Simulation summary

TmAgSe2 (space group Pnma, No. 62) was studied in DFT-HSE06 (remark: 4f levels left out), where its computed band gap equals 2.67 eV.
Within r²SCAN+rVV10, CsAl6O2N5 (space group I-42m) is found to have a computed band gap of 2.55 eV.
Within HSEsol, Ba6Zn6ZrS14 (space group I4/mcm, No. 140) is found to have a computed band gap of 2.60 eV.
Within r²SCAN+rVV10, BaW4N6 (space group Pmm2, No. 25) is found to have a computed band gap of 0.00 eV.